DFT results

| Formula | Space group | Theory | Result |
|---|---|---|---|
| RbGd<sub>2</sub>F<sub>7</sub> | Cmmm | HSE06 | calculated minimum direct energy gap 8.48 eV |
| CaMn<sub>2</sub>(P<sub>2</sub>O<sub>7</sub>)<sub>2</sub> | P1 | HSE06 | maximum magnitude of the atomic-sphere moment μ(Mn) 3.29 μ_B |